DFT results

| compound | symmetry | case | functional | specific surface energy [J m⁻²] |
|---|---|---|---|---|
| orthorhombic molybdenum hemicarbide(001) surface | - | top layer Mo, then C | r2SCAN | 3.4 |
| Y3SiS2(103) surface | Immm, No. 71 | top layer Y3SiS2, then Y3SiS2 | r2SCAN | 0.8 |
| Mo6EuS8(001) surface | P-1, No. 2 | top layer half a layer of Eu, then S | r2SCAN | 0.6 |
| B2 RhHf(100) surface | - | top layer half a layer of Rh, then Hf | r2SCAN | 2.1 |
| Ba3Ta2O8 | R-3m | (0001) surface, ending in Ba over 3 O | r2SCAN | 0.7 |
| Y4CuTe2Se | P2/m | (001) surface, ending in half a plane of Te over 2 Y | r²SCAN+rVV10 | 1.1 |
| Zr8ON2(001) surface | C2/m, No. 12 | top layer half a layer of O, then Zr4N | r2SCAN | 1.7 |
| NaAgF4 | I4/mcm | (100) surface, ending in 2 F over NaAg | r2SCAN | 0.3 |